r2SCAN gives BaVOF5 (space group Pbcm) a quadrupole coupling size (V) of 9.47 MHz, a highest NQR line (V) of 2.03 MHz, a field gradient Vzz (O) of -3.70 ×10²¹ V/m², a field gradient's asymmetry (O) of 0.07, a quadrupole coupling size (O) of 2.29 MHz and a highest NQR line (O) of 0.687 MHz.